Calculated properties

ωB97X-D3(BJ) predicts that the transition state of the gas-phase abstraction Si(CH3)3(N(CH3)2) + CF3 → Si(CH3)3(N(CH2)(CH3)) + CHF3 (along the doublet reaction coordinate) has a magnitude of the imaginary frequency of 938 cm-1, a total Hirshfeld charge on the first reactant's atoms of 0.09 e and a net spin population on the first reactant's atoms of 0.40.

rev-vdW-DF2 gives TiI4 adsorbed on Al-terminated γ-TiAl(110) precovered with 17.5 Al per nm² (supercell area of 1.37 nm²) (remark: an adsorbed state may be short-lived; it may split as it lands) a shortest bond from adsorbate Ti to surface Al of 2.71 Å, a shortest bond from adsorbate I to surface Al of 2.68 Å and a longest Ti-I bond length within the adsorbate of 3.06 Å.

HSE06-D3(BJ) gives the band of the symmetric Si-Cl stretch of Cl bonded to Si (one mode per cell) at the reacting site after the step O-SiMe3* + SiCl4 → O-SiCl3* + SiMe3Cl (earlier: SiMe3(NMe2) binds at O-H and loses NMe2 as HNMe2) on hydroxylated (101) face of α-cristobalite SiO₂ with 4.9 OH nm⁻² present as single silanols (1.6 nm² surface cell) (remark: the product may have lower forms) a mean length of the stretching bonds of 2.022 Å.

rev-vdW-DF2 gives an ordered monolayer of the silanetriol C12H25F3O3Si (O-H* + R-Si(OH)3 → O-Si(OH)2R* + H2O, R = 12,12,12-trifluorododecyl) on 4H-SiC (0001) bearing a single OH on each uppermost Si atom (3.49 molecules/nm², 2 per cell) (remark: this kind of calculation missed its lab check; on the hexagonally stacked one of this polytype's two terraces; the silanes aren't cross-linked) a monolayer thickness (from the uncoated surface's top atom to the molecules', not counting H) of 13.0 Å.

r2SCAN on HSE06 geometries gives Sr on Hf's site next to Ta on Hf's site in HfZrO4 (Pc) (polar orthorhombic phase, Hf and Zr in alternate (001) planes, charge 0, spin 1/2, about C1 symmetry, nucleus: Hf with 7 O at 2.03 to 2.26 Å, 2.08 Å from the atom with the most spin) (remark: this charge is never the stable one; the isotropic part lacks core polarization) an isotropic ¹⁷⁷Hf hyperfine coupling a of -22.9 MHz and an axial ¹⁷⁷Hf hyperfine coupling b (A∥ = a + 2b) of -0.80 MHz.

ωB97X-D3(BJ) predicts that the O-transfer channel of the gas-phase IrH(PF₃)₃ + N₂O reaction leading to IrH(O)(PF₃)₃ + N₂ has an activation entropy at 298 K and 1 bar (from separated reactants, singlet path) of -145.8 J/(mol K) and a zero-point contribution to the activation enthalpy (from separated reactants, singlet path) of -4.9 kJ/mol.

RPBE//rev-vdW-DF2 gives Rh(C2H4)2(acac) adsorbed on Rh(111) precovered with 1.3 acac per nm² (1.57 nm² cell, acac: acetylacetonate) (remark: the same calculation in rev-vdW-DF2 missed its lab check on clean surfaces) an adsorption energy (negative if bound) of 1.06 eV.

G0W0@ωB97X-D3(BJ)//ωB97X-D3(BJ) gives gaseous TeCl3 (name: tellurium trichloride) (remark: not checked against measurements) a binding energy of occupied level 1 (counted from the highest, with levels of like energy grouped) of 9.4 eV, a binding energy of occupied level 2 (counted from the highest, with levels of like energy grouped) of 10.7 eV, a binding energy of occupied level 3 (counted from the highest, with levels of like energy grouped) of 11.0 eV, a binding energy of occupied level 4 (counted from the highest, with levels of like energy grouped) of 11.5 eV, a binding energy of occupied level 5 (counted from the highest, with levels of like energy grouped) of 11.8 eV and a binding energy of occupied level 6 (counted from the highest, with levels of like energy grouped) of 12.0 eV.

B3LYP-D4/C-PCM predicts that the intermediate in the aqueous cleavage of the Si-O bond of Si(CH3)2-O in the ring Si(CH3)2O(SiH2O)3 (a cluster model of a low-k organosilicate) by F⁻ (3 further explicit waters, etchant at 1 mol/L, associative path; at this point: adduct) has a Si-O distance (bond to the leaving group) of 1.853 Å, a Si-F distance (new bond) of 1.833 Å and an angle between the new bond and the bond to the leaving group of 173 degrees.

PBE0-D3(BJ) on r2SCAN+rVV10 geometries predicts that the reaction Si-O + CH3OH → Si-OCH3 + H-O of one molecule with one Si-O bond in Si₂N₂O glass (one typical bond, r = 1.61 Å, θ(Si–O–Si) = 114°, nearest neighbors of attacked Si: 3 O and 1 N, of leaving O: 2 Si) (remark: the same calculation in r2SCAN+rVV10 missed its lab check on reaction energies; a learned potential made the glass; the attacked bond doesn't fully break) has a reaction energy (from the free gas and the empty glass, negative if favourable) of 1.95 eV.

r2SCAN+rVV10 gives the band of the Ga-O stretch of O bonded to Ga and Si (mixed with the antisymmetric Si-Cl stretch of Cl bonded to Si; one mode per cell) at the reacting site before the step O-Si(SiCl3)Cl2* + H2O → O-Si(SiCl3)Cl(OH)* + HCl (earlier: Si2Cl6 binds at O-H and loses Cl as HCl; SiCl3 = trichlorosilyl) on amorphous InGaZnO4 with 6.9 OH per nm² (1.2 nm² cell) (remark: not checked against measurements; one small patch, and a learned potential made the glass) an infrared intensity (per cell, field normal to the surface) of 85 km/mol.

HSE06 ΔSCF on r2SCAN+rVV10 geometries predicts that a surface Ga atom (bonded to H and 3 As; 0.1 Å below the adsorbate-free surface's top heavy atom) beside the adsorbed product of the step H2 → H* + H* (H2 dissociates at a bond to H) on pristine GaAs(110) (adsorbed at a surface density of 0.74 × 10¹⁴ per cm²) (remark: its lab check passed, but had no case like this; its calibration, in a metal, may not carry over; the product may have lower forms) has a core-level Ga 2p3/2 binding energy (from the vacuum level of the adsorbate-free surface, calibrated to one measured line) of 1121.59 eV.

r2SCAN+rVV10 gives the band of the antisymmetric C-H stretch of CH3 bonded to three Ru (one mode per cell) at the reacting site after the step AlMe2(OiPr) → AlMe(OiPr)* + Me* on clean Ru(0001) surface (1.0 nm² surface cell) (remark: the product may have lower forms) a mean length of the stretching bonds of 1.113 Å and a Cartesian force constant between the bond's two atoms (along the bond) of 25.4 eV/Å².

PBEsol ΔSCF on r2SCAN+rVV10 geometries predicts that a surface Hf atom (bonded to 4 O and 2 H; 0.9 Å below the adsorbate-free surface's top heavy atom) beside reacted SiH3(NiPr2) (split into C6H16NSi (on Hf and O) and H (on Hf)) on clean (001) face of HfO₂ in the monoclinic phase (adsorbed at a surface density of 0.95 × 10¹⁴ per cm²) (remark: its lab check passed, but had no case like this; the surface is metastable, as it has a lower form; its calibration, in a metal, may not carry over; other products may be lower; less sure for a transition metal in a compound) has a core-level Hf 4f7/2 binding energy (from the vacuum level of the adsorbate-free surface, calibrated to one measured line) of 21.63 eV.

ωB97M-V/C-PCM//B3LYP-D4 predicts that aqueous cleavage of the Si-O bond in SiH₃-OH by H2O with help from H₃PO₄ (3 extra explicit H2O, [etchant] = 1 M, associative pathway) (remark: this method missed its lab check) has a Gibbs energy of the reactant complex relative to the separated reactants (25 °C) of 15.8 kJ/mol, a Gibbs energy of the intermediate relative to the separated reactants (adduct, 25 °C) of 59.1 kJ/mol and a Gibbs energy of the product complex relative to the separated reactants (25 °C) of 20.9 kJ/mol.

rev-vdW-DF2 gives the band of the bend of CH bonded to two C and Pt (the 3rd highest in wavenumber of 4 such; one mode per cell) at the reacting site after the step Pt(MeCp)Me3 → C9H15Pt* + H* (Pt(MeCp)Me3 dissociates at a C-H bond of the ring's methyl) on clean Ir(111) surface (1.0 nm² surface cell) (remark: not checked against measurements; the product may have lower forms) an infrared intensity (per cell, field normal to the surface) of 0.0 km/mol.

G0W0@ωB97X-D3(BJ)//ωB97X-D3(BJ) gives gaseous Ru(PhEt)(cod) (name: (1,5-cyclooctadiene)(ethylbenzene)ruthenium) (remark: not checked against measurements) a binding energy of occupied level 25 (counted from the highest, with levels of like energy grouped) of 19.2 eV, a binding energy of occupied level 26 (counted from the highest, with levels of like energy grouped) of 20.0 eV, a binding energy of occupied level 27 (counted from the highest, with levels of like energy grouped) of 20.8 eV, a binding energy of occupied level 28 (counted from the highest, with levels of like energy grouped) of 21.2 eV, a binding energy of occupied level 29 (counted from the highest, with levels of like energy grouped) of 23.4 eV and a binding energy of occupied level 30 (counted from the highest, with levels of like energy grouped) of 23.9 eV.

DFT-LDA predicts that polar orthorhombic (Pca21) Hf0.5Zr0.5O2 with Be on 3.12% of the cation sites and compensating vacancies on 1.56% of the O sites ((111) film at -2% biaxial strain, one quasi-random Zr16Hf15BeO63 cell, uniform polarization reversal through the tetragonal structure) (remark: not checked against measurements; the tetragonal structure is distorted) has a switching barrier of 34.8 meV per formula unit, an energy of the reversed state relative to the start, with the dopants left in place of 17.1 meV per formula unit and a spontaneous polarization (half the charge switched along c) of 47.3 μC/cm².

r2SCAN+rVV10 gives the etch step *Al + *NH + HF(g) + NH3(g) → *Al-F + *NH-H + NH3(g) (HF splitting its H-F bond over Al and NH, with NH3 as the proton's relay) on AlN(101̄0) surface passivated with one fluorine atom on every top-layer aluminum and one hydrogen atom on every top-layer nitrogen (cell area 0.93 nm²) a calculated gap of the thin slab with its surface states (before the step) of 5.27 eV.

PBE0-D3(BJ)/SMD//B3LYP-D4 gives Si-O scission by HO₂⁻(aq) (no O-O scission in the anion, SiO₂ modeled as the cluster Si(OSiH₃)₃-OSiH₃) (3 extra explicit H2O, [etchant] = 1 M, associative pathway) (remark: this method missed its lab check; the change with temperature is unreliable) a log10 of the Eyring rate per bond in s⁻¹ (80 °C, 1 mol/L of etchant) of 2.2.

DFT-LDA predicts that P42/nmc-phase ZrO₂ whose cation sites are 6.25% V and whose anion sites are 3.12% N (unstressed, disorder represented by a single Zr₃₀V₂O₆₂N₂ quasirandom cell) (remark: not checked against measurements) has a mean optical permittivity of 5.82.

r2SCAN on HSE06 geometries predicts that Au on C's site in C (Fd-3m) (charge +2, spin 1/2, about C3v symmetry, nucleus: C with 4 C at 1.53 to 1.57 Å, 2.56 Å from the atom with the most spin, mean of 6 alike) has a net spin on the atom (in its Voronoi cell) of 0.009 electrons.

HSE06 on r2SCAN+rVV10 geometries predicts that wurtzite Al0.67Sc0.33N with Y on 16.7% of the cation sites ((0001) film at -3% biaxial strain, one quasi-random Al24Sc16Y8N48 cell, lowest unconstrained path found for polarization reversal in 48 formula units) (remark: not checked against measurements) has a switching barrier of 53.5 meV per formula unit.

r2SCAN meta-GGA predicts that SrF2 (Fm-3m) (fluorite-type structure, in tension along [110], other stresses relaxed) (remark: past the first instability in r2SCAN) has a true tensile stress (at 30% tensile strain) of 11.5 GPa and a true tensile stress (at 32.5% tensile strain) of 11.2 GPa.

rev-vdW-DF2 gives an ordered monolayer of the sulfonic acid C18H38O3S (R-SO3H → RSO3* + ½ H2, R = octadecyl) on bare Pt(111) surface (5 molecules/nm², 1 per cell) (remark: not checked against measurements) a work function of the uncoated surface of 5.99 eV.

rev-vdW-DF2 predicts that AlH2(dmap) adsorbed on Al-terminated NiAl(100) (dmap: 1-dimethylamino-2-propoxide) (remark: this method missed its lab check on binding energies) has a harmonic free energy of adsorption at 10 Pa (200 °C) of -1.75 eV, a harmonic free energy of adsorption at 10 Pa (300 °C) of -1.45 eV and a harmonic free energy of adsorption at 10 Pa (400 °C) of -1.15 eV.

DD-PBE0 on HSE06 geometries predicts that the Li-Mn pair (Li_Ga–Mn_Ga) in wurtzite gallium mononitride (P6₃mc, no. 186) (charge 0, spin 1, about Cs symmetry, nucleus: Ga with 4 N at 1.93 to 2.02 Å, 3.19 Å from the atom with the most spin) (remark: the isotropic part lacks core polarization) has an isotropic ⁶⁹Ga hyperfine coupling a of 22.7 MHz and an axial ⁶⁹Ga hyperfine coupling b (A∥ = a + 2b) of 1.35 MHz.

DFT-LDA gives Pca2₁ ZrO₂ with Ca on 6.25% and Mo on 6.25% of the cation sites (σ = 0, Zr₂₈Ca₂Mo₂O₆₄ SQS (one configuration), homogeneous P reversal through Pbcm, O anions traversing the metal planes) (remark: not checked against measurements) a switching barrier of 115.0 meV per formula unit, an energy of the reversed state relative to the start, with the dopants left in place of 1.5 meV per formula unit and a spontaneous polarization (half the charge switched along c) of 66.5 μC/cm².

r2SCAN meta-GGA predicts that an O atom (bonded to 3 In and 1 Zn; 3.72 Å from the defect) at interstitial H (charge +1; as a hydroxyl; nearest metals In at 2.4 Å, Zn at 2.6 Å, In at 2.6 Å, In at 2.9 Å and Ga at 3.0 Å) in amorphous In-Ga-Zn oxide (In:Ga:Zn = 3:1:1) (remark: not checked against measurements; a learned potential made the glass; without the cell's charged background, about 0.2 eV higher per unit of positive charge; with the core hole its sign may differ) has an initial-state O 1s binding-energy shift (relative to its element's mean in the defect-free film) of -0.02 eV and an initial-state O 1s binding-energy shift (relative to the same atom without the defect) of 0.21 eV.

r2SCAN+rVV10 predicts that a wurtzite-phase Al₀.₆₇Sc₀.₃₃N (0001) layer between two grounded Ti-terminated TiN (111) contacts (8 cation planes thick, ordered alloy with zigzag chains of the rarer cation, rock-salt TiN strained to fit the film, single domain, with 1/3 O added for each outermost cation at its top interface, polarized toward the top interface, at the interface that the polarization points away from) (remark: not checked against measurements; the electrode is strained by up to 5.6%) has a distance from the film's outermost cations to the electrode's first plane of 2.46 Å, a buckling of the electrode's first plane of 0.08 Å, a Bader charge of the nearer half of the electrode of 5.91 e/nm², a mean Bader charge of the film's outermost N of -2.18 e and a greatest height of the film's N beyond its outermost cations of 0.86 Å.

DFT-LDA gives polar orthorhombic (Pca21) Hf0.75Zr0.25O2 with Ba on 6.25% of the cation sites and compensating vacancies on 3.12% of the O sites (stress-free, one quasi-random Hf23Zr7Ba2O62 cell, single domain, axis 1 the long one and 3 along the polarization as counted from fluorite) (remark: not checked against measurements) a piezoelectric constant d33 of -3.6 pm/V, a piezoelectric constant d31 of -0.6 pm/V, a piezoelectric constant d32 of -4.0 pm/V, a piezoelectric constant d15 of -2.3 pm/V, a piezoelectric constant d24 of 5.8 pm/V and a piezoelectric constant d33,f of a clamped film (along c) of -5.09 pm/V.

LDA on r2SCAN+rVV10 geometries predicts that the Pt(111)/wz-Al₀.₆₇Sc₀.₃₃N(0001)/Pt(111) heterostructure under short-circuit conditions (8 cation planes thick, ordered alloy with zigzag chains of the rarer cation, fcc Pt strained to fit the film, single domain, with 1/3 O added for each outermost cation at its top interface, polarized toward the top interface) (remark: not checked against measurements; an interface reacted; includes any change in the interface's reconstruction) has an energy change from the stoichiometric interface (relative to O2 at 0 K, uncorrected) of -3.47 eV per O added.